DFT results

DFT (PBEsol) gives the band of the antisymmetric Si-C stretch of CH3 bonded to Si (mixed with the rock of CH3 bonded to Si; one mode per cell) at the reacting site before the step O-SiMe3* + MgCp2 → O-Mg(C5H5)* + Si(C5H5)Me3 (earlier: SiMe3(NMe2) binds at O-H and loses NMe2 as HNMe2) on α-cristobalite SiO2(101) with 4.9 single silanols per nm² (1.6 nm² cell) (remark: not checked against measurements; less sure, as it couples to atoms that were held) an absolute IR intensity A per cell (E-field perpendicular to the surface) of 0.3 km/mol.